Calculated properties

compound & symmetry & case & theory & E_vac − EF [eV] \\
\hline
MnP-type ZrTe & - & (211) slab & r2SCAN meta-GGA & 3.58 \\
Pt2Cu3 & R-3m & (01-12) surface & r2SCAN meta-GGA & 5.08 \\
orthorhombic Ti2NbSn & Cmcm, no. 63 & (001) slab & r2SCAN meta-GGA & 4.33 \\
monoclinic Sc2V3O8 & C2/m, no. 12 & (100) slab & r2SCAN meta-GGA & 3.93 \\
orthorhombic Zr3GeC & Cmcm, no. 63 & (010) slab & r2SCAN meta-GGA & 4.53 \\
hexagonal LuHgIn & P-62m, no. 189 & (10-12) slab & r2SCAN meta-GGA & 3.95 \\
rhombohedral Sc8ZrN6 & R-3, no. 148 & (2-1-16) slab & r2SCAN meta-GGA & 2.52 \\
monoclinic Ti8C2N3 & C2/m, no. 12 & (111) slab & r2SCAN meta-GGA & 3.36 \\
cubic Ce3Ga & Pm-3m, no. 221 & (110) slab & r2SCAN meta-GGA & 2.96 \\
orthorhombic HfTcB2 & Pnma, no. 62 & (210) slab & r2SCAN meta-GGA & 4.51 \\
hexagonal Ti3C2As & P6_3/mmc, no. 194 & (10-12) slab & r2SCAN meta-GGA & 3.51 \\
Sc5Co2 & C2/c & (100) surface, no spin & r2SCAN meta-GGA & 2.81 \\
rhombohedral Sc4N3 & R-3m, no. 166 & (01-15) slab & r2SCAN meta-GGA & 2.88 \\
orthorhombic Sc7Rh2Se2 & Imm2, no. 44 & (010) slab & r2SCAN meta-GGA & 3.56 \\
cubic Ru2TcGa & Fm-3m, no. 225 & (111) slab & r2SCAN meta-GGA & 4.76 \\
monoclinic DyPt8P2 & C2/m, no. 12 & (11-2) slab & r2SCAN meta-GGA & 5.02 \\